Computed values

CSe2 in Pa-3, at 4 GPa by PET-MAD-S 1.6 (machine-learned potential) (remark: doubtful: it includes the strain energy of another functional's geometry) -> enthalpy relative to the P42/mnm structure -20.81 meV/atom